First-principles data

[optB86b-vdW on r2SCAN geometries] hexagonal Pd2Si (space group P-62m), germanium impurity atoms dissolved, rich limits set by the pure elements or spontaneous vacancies, ignoring other compounds (remark: the same calculation in r2SCAN missed its lab check; this route is in doubt): Pd-rich equilibrium activation enthalpy of diffusion via V_Pd, with its most stable site as the zero of energy = 5.80 eV, Q (V_Pd mechanism, equilibrium, Si-rich, from the most stable site) = 1.77 eV